DFT results

According to PBE, MgCr6Al2GaAs3 (P-6m2) (-1% biaxial strain in the (0001) plane) has an ε$_{⊥}$ (normal to the (0001) plane) of 0.424 %. According to PBEsol, Zr$_{5}$C$_{2}$N$_{3}$ (R-3m) ((0001) in-plane biaxial strain of +2.4%) has an ε$_{⊥}$ (normal to the (0001) plane) of -1.505 %. At the PBE+D3(BJ) level, WMoSe$_{2}$Te$_{2}$ (P-6m2) ((0001) in-plane biaxial strain of +1.2%) shows an ε$_{⊥}$ (normal to the (0001) plane) of -0.496 %. At the PBE level, dolomite-type MgCdC$_{2}$O$_{6}$ ((0001) in-plane biaxial strain of -1%) shows an ε$_{⊥}$ (normal to the (0001) plane) of 1.121 %. At the PBE level, NiAs-type MnSe (P63/mmc) (+1% biaxial strain in the (0001) plane) shows an ε$_{⊥}$ (normal to the (0001) plane) of -0.700 %. According to PBE+D3(BJ), Hf$_{2}$S$_{2}$TeSe (P3m1) ((0001) in-plane biaxial strain of +2.4%) has an ε$_{⊥}$ (normal to the (0001) plane) of -1.058 %. At the PBE level, InGaO$_{3}$ (R32) ((0001) in-plane biaxial strain of +1.2%) shows an ε$_{⊥}$ (normal to the (0001) plane) of -1.019 %. According to PBE, TaV2MoCN3 (P3m1) (+1.2% biaxial strain in the (0001) plane) has an ε$_{⊥}$ (normal to the (0001) plane) of -0.488 %. At the r2SCAN level, Ga$_{4}$C (R-3m) ((0001) in-plane biaxial strain of +1%) shows an ε$_{⊥}$ (normal to the (0001) plane) of -0.462 %. At the PBE+D3(BJ) level, nevskite (bismuth monoselenide) ((0001) in-plane biaxial strain of -2.4%) shows an ε$_{⊥}$ (normal to the (0001) plane) of 3.096 %. At the PBE level, Ge$_{3}$Si$_{2}$ (R3m) ((0001) in-plane biaxial strain of -0.8%) shows an ε$_{⊥}$ (normal to the (0001) plane) of 0.283 %. At the PBE+D3(BJ) level, Hf$_{2}$Ta$_{2}$TiSe$_{10}$ (P3m1) ((0001) in-plane biaxial strain of +1%) shows an ε$_{⊥}$ (normal to the (0001) plane) of -0.455 %. At the PBEsol level, Ni$_{2}$AgIn (P-6m2) ((0001) in-plane biaxial strain of +1.5%) shows an ε$_{⊥}$ (normal to the (0001) plane) of -1.159 %. At the rev-vdW-DF2 level, h-BN (P63/mmc) (-0.75% biaxial strain in the (0001) plane) shows an ε$_{⊥}$ (normal to the (0001) plane) of -0.112 %. According to PBE, Eu$_{2}$SeTe (R-3m) ((0001) in-plane biaxial strain of +0.8%) has an ε$_{⊥}$ (normal to the (0001) plane) of -0.678 %. At the PBEsol level, AgCuAl$_{2}$ (P-6m2) ((0001) in-plane biaxial strain of -1.5%) shows an ε$_{⊥}$ (normal to the (0001) plane) of 0.889 %. According to PBE, rhombohedral GaLaO3 (R-3c) (+1.2% biaxial strain in the (0001) plane) has an ε$_{⊥}$ (normal to the (0001) plane) of -0.750 %. At the PBE+D3(BJ) level, Bi3Te2S (P-3m1) (-0.8% biaxial strain in the (0001) plane) shows an ε$_{⊥}$ (normal to the (0001) plane) of 0.958 %. According to PBE+D3(BJ), VTaSe$_{4}$ (P-6m2) ((0001) in-plane biaxial strain of -0.8%) has an ε$_{⊥}$ (normal to the (0001) plane) of 0.396 %. At the PBE level, hexagonal WC (P-6m2) (-2% biaxial strain in the (0001) plane) shows an ε$_{⊥}$ (normal to the (0001) plane) of 0.751 %. According to r2SCAN, Al$_{4}$HfZrC$_{5}$ (R3m) ((0001) in-plane biaxial strain of +3%) has an ε$_{⊥}$ (normal to the (0001) plane) of -1.137 %. According to PBEsol, Ga$_{3}$ScAl$_{2}$N$_{6}$ (P31m) ((0001) in-plane biaxial strain of -0.5%) has an ε$_{⊥}$ (normal to the (0001) plane) of 0.370 %. At the rev-vdW-DF2 level, Ge$_{3}$Br$_{2}$I$_{4}$ (P-3m1) ((0001) in-plane biaxial strain of -1%) shows an ε$_{⊥}$ (normal to the (0001) plane) of 0.743 %. At the LDA level, calcium zirconium oxide (P3m1) ((0001) in-plane biaxial strain of +2%) shows an ε$_{⊥}$ (normal to the (0001) plane) of -2.337 %. At the r2SCAN+D3(BJ) level, CdCl2 (R-3m) (-0.75% biaxial strain in the (0001) plane) shows an ε$_{⊥}$ (normal to the (0001) plane) of 0.748 %. According to PBEsol, CdZn$_{4}$S$_{5}$ (R3m) ((0001) in-plane biaxial strain of +1.2%) has an ε$_{⊥}$ (normal to the (0001) plane) of -0.801 %. At the r2SCAN level, TaSi$_{2}$C$_{3}$ (P3m1) ((0001) in-plane biaxial strain of -2.4%) shows an ε$_{⊥}$ (normal to the (0001) plane) of 1.120 %. According to PBE+D3(BJ), Mo$_{4}$SSe$_{7}$ (P3m1) ((0001) in-plane biaxial strain of +1.6%) has an ε$_{⊥}$ (normal to the (0001) plane) of -0.632 %. At the r2SCAN level, 19H-silicon carbide ((0001) in-plane biaxial strain of -1.5%) shows an ε$_{⊥}$ (normal to the (0001) plane) of 0.264 %. According to PBE, YFe3 (R-3m) (+0.8% biaxial strain in the (0001) plane) has an ε$_{⊥}$ (normal to the (0001) plane) of -0.504 %. According to PBE, Co2IrNiAs2 (P-62m) (+2% biaxial strain in the (0001) plane) has an ε$_{⊥}$ (normal to the (0001) plane) of -3.963 %. According to PBE+D3(BJ), In$_{3}$GaSe$_{3}$S (P3m1) ((0001) in-plane biaxial strain of +3%) has an ε$_{⊥}$ (normal to the (0001) plane) of -2.157 %.